First-principles data

According to HSE06, InSb (space group Cmcm) (+0.5% biaxial strain in the (010) plane) has a computed E_gap of 0.00 eV. Experimentally, unstrained InSb (sphalerite, F-43m) has a band gap of 0.17 eV (300 K, direct).